AlNiYb (space group P-62m) by DFT-HSE06 (remark: doubtful: it includes the strain energy of another functional's geometry) => enthalpy of formation -0.3 eV/atom
Ir3Rh(0001) (space group P63/mmc), film 11.0 angstroms in thickness by MACE-MPA-0 (machine-learned potential) => surface energy per unit area 2.4 J/m^2
LiNbO2 (space group P63/mmc), Ru substituting for Li, 1 in 8 by WC => M_tot per cell 1 μ_B, largest local spin magnetic moment μ_spin 0.712 μ_B
Ge2LaNiZn (space group I-4m2) by DFT-PBEsol => min. optical phonon freq. at Γ (imag. as negative) 43.48 cm^-1
Hf5In2Nb (space group I4/mmm) by PET-OMAD-S (machine-learned potential) => min. optical phonon freq. at Γ (imag. as negative) 74.35 cm^-1
Bi4In8S3Se (space group C222) by HISS => computed band gap Eg 0.0 eV
Al2Ga5InN8 (space group Cm) by DFT-r2SCAN => computed largest spacing between adjacent energy levels near the Fermi level 2.225 eV, computed energy gap between occupied and unoccupied states 2.225 eV
AuP4Sn5(001) (space group I4/mmm), film 13.8 angstroms in thickness by DFT-r2SCAN => surface energy per unit area 0.4 J/m^2
AlLa2Pd6(10-11) (space group R-3m), film 9.6 angstroms in thickness by optB86b-vdW (remark: doubtful: it includes the strain energy of another functional's geometry) => surface energy per unit area 1.3 J/m^2
D024 TiPt3 (space group P63/mmc), Pd substituting for Pt (site 1 of 2), 1 in 24 by r2SCAN+D3(BJ) (remark: doubtful: it includes the strain energy of another functional's geometry) => ΔE_sub 0.2 eV
Au2Cs3I (space group P4/mmm), neutral Cs vacancy (VCs) (next to 4 Au, 6 Cs and 4 I), supercell size: 24 atoms, reference: pure elements by DFT-r2SCAN (remark: doubtful: the cell, or its vacuum, may be too small for this result) => E_f 2.8 eV
Se6TaTiZr (space group R3) by rVV10 => min. optical phonon freq. at Γ (imag. as negative) 61.16 cm^-1
Zr6PdTe2 (space group P-62m), (10-10) surface, 20.0 Å film by HISS => computed band gap Eg 0.0 eV
CaO8V3(110) (space group C2/m), film 4.7 angstroms in thickness by vdW-DF2 => VBM depth below vacuum 6.4 eV
Ba3NiO9Ru2 (space group P-3m1), neutral Ba vacancy (VBa) (site 2 of 2), 30 atoms per supercell by DFT-r2SCAN (remark: not the ground state) => computed largest spacing between adjacent energy levels near the Fermi level 0.369 eV, computed energy gap between occupied and unoccupied states 0.000 eV
Mo2STe3 (space group C2/m), ultrathin sheet, 3-layer slab by r2SCAN+rVV10 (remark: doubtful) => E_vac − E_CBM 4.4 eV
MoSi3C4 (space group Cm) by PET-OMat-S (machine-learned potential) => enthalpy of formation 0.1 eV/atom
Ba4BiSe2 (space group I41/amd), Zr atom occupying a Ba lattice site (ZrBa), site fraction 1/16 by DFT-HSE06 => ΔE_sub 3.1 eV
AlCr (space group Fd-3m), Fe atom occupying a Cr lattice site (FeCr), site fraction 1/16 by PBEsol+DMFT => long-time d-shell moment in the paramagnet (maximum over sites) 0.746 μ_B, largest instantaneous d-shell magnetic moment 2.209 μ_B
S3Ta2, (110)-cut slab, approximately 11 Å thick, with Nb on the outermost Ta sites by DFT-PBEsol => work function 3.4 eV
InP(100) (space group P42/mnm), film 17.9 angstroms in thickness by HSE12s (remark: doubtful: it includes the strain energy of another functional's geometry) => surface energy per unit area 0.5 J/m^2 [lab value: InP (F-43m): surface energy 0.86 J/m² (single crystal, (110) face, indentation bend fracture)]
Cd4MgO5(100) (space group I-4), film 15.7 angstroms in thickness by HSE03 => VBM depth below vacuum 6.2 eV
GeSb2Ti5(101) (space group I4/mcm), film 9.2 angstroms in thickness by r2SCAN+D3(BJ)-ATM (remark: doubtful: it includes the strain energy of another functional's geometry) => surface energy per unit area 1.8 J/m^2
Br4I2PdRb2 (space group I4/mmm), neutral I-on-Br antisite defect (IBr), 36 atoms per supercell by DFT-r2SCAN => average outward displacement of the defect's nearest neighbors 0.043 Å, largest atomic shift in the host crystal 0.124 Å
AgAs4CuNa10 (space group P2/m) by DFT-HSE06 => energy at which optical absorption first reaches 10 per micrometre 2.131 eV, reflectivity at 589 nm 31.86 %, real part of the complex refractive index at 589 nm 3.539, k at 589 nm 0.414, real part of the complex refractive index at 193 nm 1.071, k at 193 nm 1.798
NiSe (space group R-3m), ultrathin sheet, 2-layer slab by rVV10 => work function 4.9 eV
AlGa4InSb6 (space group Cm), neutral Ga vacancy (VGa) (site 2 of 2), 36 atoms per supercell by optB88-vdW => computed energy gap between occupied and unoccupied states 0.000 eV
Ga3Al2N2P3 (space group I-4m2), (100) surface, 5.4 Å film by DFT-HSE06 (remark: doubtful: the cells may differ in a second way, such as a distortion that only some of them made, so their differences needn't come from the stated change) => computed band gap Eg 0.3 eV
double perovskite AlO6Sr2Ta (space group Fm-3m), Sb atom occupying an Al lattice site (SbAl), site fraction 1/4 by DFT-HSE06 (remark: doubtful: it includes the strain energy of another functional's geometry) => ΔE_sub 8.1 eV
Hf2NbMn3 (space group P4/mmm) by DFT-r2SCAN => near-Fermi-level density of states (DOS, window half-width ≈ 0.4 eV) 0.725 states/eV per atom, spin polarization P close to the Fermi level -30.76 %, largest local spin magnetic moment μ_spin 2.921 μ_B
I4Te (space group P-1), neutral I vacancy (VI) (site 3 of 4), 30 atoms per supercell by rVV10 => M_tot per cell 1 μ_B, largest local spin magnetic moment μ_spin 0.284 μ_B
Au2ORb4 (space group C2/m) by r2SCAN50 => computed largest spacing between adjacent energy levels near the Fermi level 3.574 eV, computed energy gap between occupied and unoccupied states 3.574 eV